Computed values

r2SCAN predicts that a Ga atom (bonded to 5 O; 4.00 Å from the defect) at interstitial H (charge +1; as a hydroxyl; nearest metals Ga at 2.4 Å, Ga at 2.5 Å, Ga at 2.7 Å, Ga at 3.0 Å and Ga at 3.5 Å) in amorphous Ga2O3 (remark: such values missed their lab check; a learned potential made the glass; includes a lasting rearrangement of the glass) has a nuclear quadrupole coupling constant C_Q of ⁷¹Ga of -22.1 MHz and a quadrupole asymmetry parameter η of 0.45. LAK + Landauer transport predicts that S at the (20-21)[1-210] symmetric tilt grain boundary in hcp Ru (substituting for Ru, 4.18 solute atoms per nm²) (remark: the same calculation in r2SCAN missed its lab check on pure metals' clean boundaries; may not be converged) has a change in specific resistance relative to the clean grain boundary of 0.237 fΩ m², an ASR (area-specific resistance) of 0.704 fΩ m², an average probability of electron reflection of 51.4 % and a Landauer conductance per unit area of 0.7305 ×10¹⁵ S/m². r²SCAN+rVV10 gives a gain peak (mostly the symmetric C-H stretch of CH3 bonded to C) in the infrared difference spectrum (after less before, reacting groups only, field normal to the surface, 20 cm-1 line width) of the step ZnEt2 → ZnEt* + Et* on clean Rh(111) surface (cell covering 1.0 square nanometres) (remark: such values missed their lab check in r2SCAN+rVV10; the product may have lower forms) a harmonic wavenumber of 2901 cm-1. r²SCAN+rVV10 predicts that the etch step H2O2(g) → H2O (near the surface, with no covalent bond to it) + O (on the site's own Si and its neighbour Si), with the surface's Si-Si (the named bond) parted (the first reaction of H2O2 near the Si-Si chain bond of (*Si)(*SiH)Si(OH)2; once the site has reacted with 1 H2O) on (110) surface of silicon with every outermost atom terminated by a single hydrogen atom (computational cell spanning 1.25 nm² in the surface plane) has a ΔZPE‡ (relative to the adsorbed state) of -0.07 eV, a change in zero-point energy from the separated reactants to the transition state of 0.01 eV, a zero-point contribution to the adsorption energy of the reactant of 0.08 eV and a ZPE correction to ΔE_rxn (product relative to separated reactants) of 0.04 eV. HSE06 on r²SCAN geometries predicts that the recoil ejection of Hf from the surface of bare amorphous HfO2 (momentum imparted along the outward normal to Hf lying 1.85 Å below the uppermost atom and held to the surface by 5 Hf-O bonds, 1.19 nm² surface cell at 0 K) (remark: not checked against measurements; a learned potential made the glass) has a ΔE for removal of neutral Hf to infinity (all atoms frozen) of 23.29 eV. ωB97X-D3(BJ) predicts that the post-reactive complex for CoCl2 + AlI3 → CoClI + AlClI2 (ligand exchange, gas phase) (total spin 3/2) has a fragment spin population of reactant 1 of 2.74. r²SCAN+rVV10 predicts that the band of the skeletal bend at N bonded to two C and two Ir (mixed with the rock of CH3 bonded to N; the highest in wavenumber of 3 such; one mode per cell) at the reacting site after the step Ti(NMe2)4 → Ti(NMe2)3* + NMe2* on bare Ir(111) (1.0 nm² cell) (remark: not checked against measurements; the product may have lower forms) has a surface-normal component of the infrared intensity per cell of 0.8 km/mol. LAK on r²SCAN geometries predicts that a Zn atom (neighbours O at 1.88, 1.90, 2.14 and 2.16 Å; nearest metal Ga at 2.85 Å; 5.14 Å from the defect) at an O vacancy holding one H (charge 0; as H on metal; the missing O was bonded to 3 In; nearest metals In at 2.1 Å, In at 2.2 Å, In at 2.3 Å, Ga at 3.0 Å and Zn at 3.4 Å) in amorphous In-Ga-Zn-O (In:Ga:Zn = 4:2:3) (remark: not checked against measurements; a learned potential made the glass; it may ionize in a larger cell; the isotropic part lacks core polarization; this form is never the stable one in HSE06) has a ⁶⁷Zn Fermi contact coupling constant of 8.2 MHz, a principal value of A(⁶⁷Zn) with the smallest magnitude of 6.6 MHz, a ⁶⁷Zn hyperfine coupling Ayy (intermediate-magnitude principal value) of 7.6 MHz and a largest-magnitude principal value of the ⁶⁷Zn hyperfine tensor of 10.3 MHz. ωB97M-V//r²SCAN+rVV10 predicts that the reaction N-TaCl4* + NH3 → N-TaCl3(NH2)* + HCl (co-reactant's ligand exchange; following N-H* + TaCl5 → N-TaCl4* + HCl; the grafted Ta is bonded to one N of the surface; one surface proton has also moved) on β-Si3N4(0001) with 6.0 NH2 and 6.0 NH per nm² (1.50 nm² cell) (remark: r2SCAN+rVV10 missed its lab check on barriers; the saddle may be that of another motion) has a forward activation energy, maximum minimum-to-transition-state rise of 1.30 eV and an energy of the transition state above the separated reactants of 0.36 eV. r²SCAN+rVV10 gives the reaction Si-Si + HCl → Si-Cl + H-Si of one molecule with one Si-Si bond in SiOₓ glass (x = 1.75, simulated as Si40O70) (at one 2.35 Å bond picked for a low transition state, with the attacked Si bonded to 3 O and 1 Si, and the leaving Si to 3 O and 1 Si at angles of 102°, 103° and 132° to the bond, in the product) (remark: the glass is a bond-switching model) a distance of the leaving Si from the Si under attack of 3.97 Å, an interatomic distance from the attacked Si center to the Cl of the reacting molecule of 2.07 Å, a distance between the attacking molecule's chlorine and the transferring hydrogen of 4.73 Å and a distance between the leaving Si and the transferred H of 1.46 Å. HSE06 predicts that interstitial Ru in 4H-SiC (P63mc) (net spin 0 μB at charge 0 and 1 μB at charge -1) (remark: one charge is never the lowest (negative U)) has an offset ΔQ of the potential energy curve minima for charge states 0 and -1 of 3.39 amu^½ Å and a largest single-atom relaxation between charge states 0 and -1 of 0.39 Å. HSE06 on r²SCAN geometries gives an O atom (bonded to 2 Ga and 1 Zn; 2.76 Å from the defect) at an O vacancy with one H 2.8 Å away (charge -1; as H on metal; the missing O was bonded to 2 Ga and 1 Zn; the metals nearest to the vacant site are Ga at 1.5 Å, Zn at 1.9 Å, Ga at 2.1 Å, Zn at 3.3 Å and Ga at 3.4 Å) in amorphous ternary oxide containing gallium and zinc in a mole ratio of 1 to 1 (remark: such values missed their lab check; a learned potential made the glass; metals trap two of the electrons) a ¹⁷O C_Q of 5.20 MHz. r2SCAN gives an O atom (bonded to 2 In and 1 Ga; to 1 In and 2 Ga without the defect; 3.27 Å from the defect) at interstitial H (charge -1; as H on metal; nearest metals In at 1.8 Å, In at 3.0 Å, Ga at 3.1 Å, Ga at 3.2 Å and Ga at 3.2 Å) in amorphous In-Ga-Zn-O (In:Ga:Zn = 1:4:1) (remark: such values missed their lab check; a learned potential made the glass; usually not the lowest form at this charge; includes a lasting rearrangement of the glass) a ¹⁷O C_Q of 3.98 MHz and a quadrupole asymmetry parameter η of 0.69. r2SCAN gives Sc on Sn's site in rutile SnO2 (P42/mnm) (net spin 1 μB at charge 0 and 0 μB at charge -1) (remark: depends on the cell's size; from an extrapolated curve; such barriers missed their lab check, and real ones can be far lower) a classical electron capture barrier at charge 0 from the configuration coordinate diagram of 1.21 eV. PW6B95-D3(BJ)//ωB97X-D3(BJ) gives the gas-phase protolysis Sn(CH3)4 + HI → Sn(CH3)3I + CH4 a ΔH_rxn at 298 K of -151.6 kJ mol⁻¹. HSE06 ΔSCF on r²SCAN+rVV10 geometries gives a C atom (in C12H29N3Ta; bonded to 3 H and C; one of 7 alike) of the adsorbed product of the step O-H* + Ta(NtBu)(NEt2)3 → O-Ta(NtBu)(NEt2)2* + HNEt2 on hydroxylated monoclinic ZrO2(-111), with 4.5 bridging OH per nm² (coverage 0.75 per nm²) (remark: not checked against measurements; the product may have lower forms) a core-level C 1s binding-energy shift (relative to C bonded to 3 H and C in gaseous Ta(NtBu)(NEt2)3, C-C 1.53 Å) of -0.42 eV.